Calculated properties

At the r2SCAN+U+rVV10 level, Na2Co2(C2O4)3·2H2O (P2_1/c, #14) shows an electron mass (at 7° from c) of 17 m_e, an electron mass (along b) of 20 m_e and an electron mass (at 7° from the normal to the bc plane) of 21 m_e.
According to DFT (r2SCAN), HoHSe (P-6m2) has an electron mass (in the ab plane) of 0.21 m_e and an electron mass (along c) of 0.56 m_e.
According to r2SCAN+U+rVV10, InCrBr6 (C2, #5) has an electron mass (at 10° from the normal to the ab plane) of 6.8 m_e, an electron mass (along b) of 7.9 m_e and an electron mass (at 10° from a) of 42 m_e.
At the DFT (r2SCAN) level, CaCeN2 (R-3m, #166) shows an electron mass (in the ab plane) of 14 m_e and an electron mass (along c) of 5.1 m_e.
According to r2SCAN+rVV10, Ag2CdSiTe3S (Cm, #8) has an electron mass (at 9° from the normal to the bc plane) of 0.13 m_e, an electron mass (along b) of 0.14 m_e and an electron mass (at 9° from c) of 0.18 m_e.
According to r2SCAN+U, Na2Li3CoO4 (Pnnm, #58) has an electron mass (along c) of 24 m_e.
According to r2SCAN+U+rVV10, Hg2MnCl6 (C2/m, #12) has an electron mass (along b) of 0.40 m_e, an electron mass (along [101]) of 0.43 m_e and an electron mass (at 23° from [10−1]) of 0.48 m_e.
According to DFT (r2SCAN), Ba2SrV2O8 (R-3m) has an electron mass (in the ab plane) of 2.7 m_e and an electron mass (along c) of 2.1 m_e.
According to r2SCAN+U, hematophanite (Pb4Fe3O8Cl) has an electron mass (in the ab plane) of 2.1 m_e and an electron mass (along c) of 4.2 m_e.
At the r2SCAN+U level, CoMn3O8 (P6_3mc, #186) shows an electron mass (in the ab plane) of 9.5 m_e and an electron mass (along c) of 3.5 m_e.
According to r2SCAN+rVV10, Bi4CdSe7 (P-3m1, #164) has an electron mass (in the ab plane) of 0.13 m_e and an electron mass (along c) of 0.73 m_e.
According to DFT (r2SCAN), RbMgRhF6 (Imma, #74) has an electron mass (along a) of 1.1 m_e, an electron mass (along b) of 37 m_e and an electron mass (along c) of 41 m_e.
At the r2SCAN+rVV10 level, Cs2CeS3 (Cmcm) shows an electron mass (along c) of 27 m_e.
At the r2SCAN+rVV10 level, Cs2Ho2HfTe6 (C2/m, #12) shows an electron mass (along b) of 0.31 m_e, an electron mass (normal to the bc plane) of 0.69 m_e and an electron mass (along c) of 1.6 m_e.
At the r2SCAN+rVV10 level, GePH (Cmc21) shows an electron mass (along c) of 0.23 m_e, an electron mass (along a) of 0.25 m_e and an electron mass (along b) of 0.49 m_e.
According to r2SCAN+rVV10, Ag2Hg3US6 (C2/m, #12) has an electron mass (at 6° from c) of 27 m_e.
At the r2SCAN+rVV10 level, BaSe2S (P-42_1m, #113) shows an electron mass (in the ab plane) of 0.47 m_e and an electron mass (along c) of 0.82 m_e.
According to r2SCAN+rVV10, ZrHSeI (R3m, #160) has an electron mass (in the ab plane) of 1.6 m_e and an electron mass (along c) of 0.47 m_e.
According to DFT (r2SCAN), Sr2CdZnO2S2 (P3m1, #156) has an electron mass (in the ab plane) of 0.25 m_e and an electron mass (along c) of 0.39 m_e.
According to DFT (r2SCAN), NaBe2AsH2 (P2_1/m, #11) has an electron mass (at 10° from c) of 0.50 m_e, an electron mass (along b) of 0.65 m_e and an electron mass (at 10° from the normal to the bc plane) of 2.6 m_e.
At the DFT (r2SCAN) level, La3LuZr4O14 (R-3m, #166) shows an electron mass (in the ab plane) of 0.78 m_e and an electron mass (along c) of 1.0 m_e.
At the r2SCAN+U level, CrV5O12 (C2, #5) shows an electron mass (along b) of 1.1 m_e, an electron mass (at 3° from a) of 1.2 m_e and an electron mass (at 3° from the normal to the ab plane) of 6.2 m_e.
According to r2SCAN+rVV10, Na2Ge2Se5 (Pna2_1, #33) has an electron mass (along c) of 0.32 m_e, an electron mass (along b) of 0.68 m_e and an electron mass (along a) of 0.75 m_e.
At the DFT (r2SCAN) level, Ca2UO5 (P2_1/c, #14) shows an electron mass (along a) of 17 m_e.